First-principles data

Calculations on the gas-phase electron-impact dissociative ionization SeCl4 + e⁻ → Cl⁺ + SeCl3 + 2e⁻ with B2GP-PLYP-D3(BJ)//ωB97X-D3(BJ) (remark: not checked against measurements) yield a thermochemical threshold energy at 0 K of 14.70 eV.